HSE06 on r²SCAN+rVV10 geometries predicts that B-doped tetragonal (P42/nmc) Hf0.5Zr0.5O2 with B on 6.25% of cation sites and compensating vacancies on 1.56% of O sites (0 GPa, Hf15Zr15B2O63 quasirandom supercell, single configuration) (remark: the same calculation in r2SCAN+rVV10 missed its lab check; the tetragonal cell is distorted, and is tetragonal only on average) has an E − E_Pca2_1 of -8.7 meV per formula unit.
PW6B95-D3(BJ)//ωB97X-D3(BJ) gives the gas-phase oxidative addition Ir(acac)(CO) + H2O → IrH(acac)(OH)(CO) (acac: acetylacetonate) (remark: the same calculation in ωB97M-V missed its lab check on transition metals' reaction enthalpies) a ΔH_rxn at 298 K of -107.7 kJ/mol.
r²SCAN+rVV10 gives a C atom (bonded to 2 H and 2 C; one of 2 alike) of intact adsorbed tricarbonyl(1,3-cyclohexadiene)ruthenium on (-111)-oriented monoclinic HfO2 after surface hydroxylation (2.3 × 10¹⁴ terminal and 2.3 × 10¹⁴ bridging OH groups/cm²) (adsorbed at an areal density of 0.76/nm²) a minimum bond distance r_min(C–H) of 1.09 angstrom, a length of the longest carbon–hydrogen bond of 1.10 angstrom, a d_min(C–C) of 1.51 angstrom, a max. C-C bond distance of 1.54 angstrom and a z − z(top heavy atom of the adsorbate-free surface) of 5.1 angstrom.
r²SCAN+rVV10//rev-vdW-DF2 gives CCCC* → 2 C2* on Si-terminated TaSi2(10-12) (remark: not checked against measurements) a ΔEr (each adsorbed species calculated separately) of 1.22 eV.
HSE06+rVV10 on r²SCAN+rVV10 geometries predicts that single Rh atom on freestanding monolayer 1H-MoS2 with one Mo and three adjacent S atoms removed from the upper face (as adsorbed, incident from above, supercell with 77 atoms in the sheet) has a HOMO energy referenced to vacuum at the atom-bearing face of -6.05 eV and an ε_LUMO relative to E_vac on the atom's side of -5.12 eV.
rev-vdW-DF2//r²SCAN+rVV10 gives a freestanding MoS2 monolayer with adsorbed SiH3 (not dissociated, surface concentration 0.72E14 cm-2) (remark: not checked against measurements; the gap nearly closes, so it's sensitive to the cell and method) an adsorption energy E_ads (negative = exothermic) of -0.48 eV.
transition-state theory on optB88-vdW//r²SCAN+rVV10 predicts that 3-hexyne adsorbed on clean (111) surface of copper (lateral cell area 0.88 nm², under 10 Pa of gas) (remark: not checked against measurements) has a log10 of the equilibrium fractional coverage by the intact molecule at 250 °C, ignoring reactions of -1.6.
r²SCAN+rVV10 predicts that the reaction Ru(tmm)(CO)3 → Ru(tmm)(CO)2* + CO* (Ru(tmm)(CO)3 = tricarbonyl(trimethylenemethane)ruthenium) on clean (110) surface of molybdenum (1.12 nm² supercell) (remark: this method missed its lab check on barriers; a lower path may exist; the adsorbed molecule has a nearly broken bond) has an Ea from the adsorbed state of 0.38 eV.